Calculated properties

| compound | system | functional | remark | result |
|---|---|---|---|---|
| clean Mo(110) | reaction MoO2Cl2 → MoO2Cl* + Cl* at a full inhibitor layer of hexanethiol (bound by HexSH → C6H13* + S* + ½ H2; 2.6 per nm²), less one molecule per cell,, in-plane cell area 1.54 nm², pressure of the gas 10 Pa | transition-state theory on optB88-vdW//r2SCAN+rVV10 | not checked against measurements; an upper limit; with estimated vibrations | log10 of the reaction probability per collision (400 °C) 0.0 |
| pristine (100) surface of TiN | reaction Hf(NMe2)4 → C8H23HfN4* + H* (by C-H scission, on the surface's metal atoms; Hf(NMe2)4 = tetrakis(dimethylamido)hafnium) at a full inhibitor layer of aniline (bound by aniline → C6H6N* + ½ H2; 4.5 per nm²), in-plane cell area 1.78 nm², pressure of the gas 10 Pa | transition-state theory on r2SCAN+rVV10 | not checked against measurements; from a constrained structure, not a true saddle; with estimated vibrations | log10 of the reaction probability per collision (250 °C) -37.9 |
| clean W(110) | reaction Mo(PhEt)2 → C16H19Mo* + H* (by C-H scission; Mo(PhEt)2 = bis(ethylbenzene)molybdenum) at a full inhibitor layer of butanethiol (bound by BuSH → C4H9* + S* + ½ H2; 2.7 per nm²), less one molecule per cell,, in-plane cell area 1.48 nm², pressure of the gas 10 Pa | transition-state theory on optB88-vdW//r2SCAN+rVV10 | not checked against measurements; a structure isn't fully relaxed; with estimated vibrations | log10 of the reaction probability per collision (250 °C) 0.0 |